First-principles data

formula  symmetry  case  method  CBM effective mass [mₑ]
LaY3O6  R3  ε_biax = +2.4% in the (0001) plane  PBEsol  0.54
GeSi2O6  C222  -  r2SCAN  0.54